Computed values

## BaTaCN (P4/nmm)
HSE06 results
density: 8.24 g/cm³
energy above competing phases: 56 meV/atom